Simulation summary

MACE-MPA-0 (machine-learned potential) run on Si5C2Ge3 in R3m finished: B_0 = 79 GPa
PBEsol run on Li1 S1 Sc1 Te1 in P3m1, no. 156, on the lattice of LiLuSTe finished: lowest optical-branch frequency at the BZ center (negative for an imaginary mode) = 105.8 cm^-1
DSH run on Ba1 Br5 Sb1 Sr3 in Imm2, no. 44, -0.8% biaxial strain in the (010) plane finished: computed band gap E_g = 2.90 eV
r2SCAN run on tetragonal perovskite SnTiO3 in P4mm (remark: doubtful: two programs disagree under PBEsol) finished: ε(0) = 57.3
PBEsol run on Ag1 P1 Sr2 in R-3m, no. 166 (remark: without LO-TO splitting) finished: top zone-centre optical mode = 213 cm^-1
mBJ run on PbTiO3 in R3c finished: computed band gap E_g = 2.58 eV
rSCAN run on Cu1 Ru1 in P4/mmm, no. 123, on the lattice of RuIr (remark: doubtful) finished: magnetization M = 0.77 μ_B/atom
PET-MAD-S 1.6 (machine-learned potential) run on SrPt3Ga2 in P6/mmm finished: elastic modulus C44 = 62.56 GPa, polycrystalline Poisson's ratio ν (Hill average) = 0.274, longitudinal wave velocity of the polycrystalline aggregate = 4.258 km/s, polycrystalline shear wave velocity = 2.377 km/s, Debye temperature Θ_D from the average sound velocity = 298.4 K